DFT-HSE06 run on Al₂SSe₂ (Imm2), (100) face, 11.4-Å-thick slab finished: E_surf = 0.44 J/m²
DFT-PBEsol run on Pd4Cu3In2 (C2/m), (100) surface, 8.0 Å film finished: E_surf = 1.54 J/m²
EAM (force field) run on CoPdNi₃ (R3m), (112̄0) face, 7.6-Å-thick slab finished: E_surf = 1.87 J/m²
DFT-HSE06 run on CsCoF₃ (P6₃/mmc), (112̄0) face, 9.3-Å-thick slab (remark: doubtful: the reference from which the result counts may be unsound) finished: E_surf = 0.14 J/m²